MgZr2O5 in Pnma was studied in r²SCAN+rVV10, where its formation energy equals -3.58 eV per atom.
Au4SrS3 in C2/m, No. 12 was studied in r²SCAN, where its formation energy equals -0.67 eV per atom.
Sn5MgN4 in Pmm2, No. 25 was studied in r²SCAN+rVV10, where its formation energy equals -0.14 eV per atom.
Within r²SCAN+U, Fe5O8 in C2/m, No. 12 is found to have a formation energy of -1.52 eV per atom.
Within r²SCAN+U, Mg4MnO5 in P2/c is found to have a formation energy of -2.82 eV per atom.
Sn5C in P-3m1 was studied in r²SCAN, where its formation energy equals 0.06 eV per atom.
Within r²SCAN+U+rVV10, Mn2Sr4NCl9 in I-42m, No. 121 is found to have a formation energy of -2.31 eV per atom.
Within r²SCAN, Os2HfSi in Fm-3m is found to have a formation energy of -0.52 eV per atom.
Ti3NiN4 in P21/m, No. 11 was studied in r²SCAN, where its formation energy equals -1.40 eV per atom.
Bi2PoTe2 in R-3m, No. 166 was studied in r²SCAN+D4, where its formation energy equals -0.21 eV per atom.
Within r²SCAN+rVV10, AgCu2AsS4 in I-42m is found to have a formation energy of -0.24 eV per atom.
Al7Mo6Ti15 in R-3, No. 148 was studied in GGA-PBEsol, where its formation energy equals -0.28 eV per atom.
Zn2Co3IrS8 in P-43m was studied in r²SCAN, where its formation energy equals -0.64 eV per atom.
Within r²SCAN+rVV10, In4Zn2HgSe9 in P1, No. 1 is found to have a formation energy of -0.67 eV per atom.
Mg3Fe4Pd6ZnAl6 in Pmmm was studied in r²SCAN, where its formation energy equals -0.54 eV per atom.
Ba3Sb2P4 in P21 was studied in r²SCAN, where its formation energy equals -0.92 eV per atom.